Calculated properties

Calculations on Ba6Ga2O8(O2) [I4/m] with HSE06 yield a calculated band gap of 4.2 eV. Calculations on Ba3SnO4 [Pmn21] with DD-RSH-CAM with spin-orbit coupling yield a calculated band gap of 3.6 eV.